Simulation summary

Task: estimate the r2SCAN+U result for Ca4Mn4O11 (P21).
Answer: avg. Bader vol. (Ca) 11.3 Å^3, avg. Bader vol. (Mn) 8.1 Å^3 and avg. Bader vol. (O) 12.2 Å^3